Simulation summary

HSE06 predicts that WFeRu6 (P4/mmm) (+1.12% shear strain between [001] and [110]) (remark: not the ground state) has a theoretical band gap of 0.00 eV.
PBEsol+DMFT predicts that TlMnF6 (R-3, #148) has a theoretical band gap of 0.00 eV.
HSE06 gives Ca2Co2O5 (P4/mmm, #123) (remark: not the ground state) a theoretical band gap of 0.00 eV.
HSE06 predicts that MoCu2Al (P4/mmm, #123) has a theoretical band gap of 0.00 eV.